Formula & Symmetry & Case & Functional & Remark & Result \\
\hline
ordered In0.5Al0.5P & P-4m2 & Sr_Al & DD-RSH-CAM & this method missed its lab check on levels & emission width at 300 K (electron capture at charge 0) 0.30 eV \\
ferroelectric lithium tantalate & - & C_i & DD-RSH-CAM & a lower state may be missing; a charge may not be stable; this method missed its lab check on levels & emission width at 300 K (hole capture at charge -1) 0.85 eV \\